Computed values

Crystal; Case; Theory; Remark; Shortest bond from adsorbate Si to surface Ru [Å]; Shortest bond from adsorbate Si to surface Si [Å]; Shortest bond from adsorbate H to surface Ru [Å]; Shortest bond from adsorbate I to surface Ru [Å]; Shortest bond from adsorbate I to surface Si [Å]; Longest Si-H bond length within the adsorbate [Å]
SiH2I adsorbed on Ru/Si-terminated CsCl-type RuSi(110) precovered with 12.3 F per nm²; 0.97 nm² cell; rev-vdW-DF2; "the surface itself rearranges; the layer rearranges into a lower form than its reference; an adsorbed state may be short-lived; the layer has a lower arrangement that the search missed; may include a further rebuilding of the surface"; 2.33; 2.60; 1.64; 2.92; 2.95; 1.90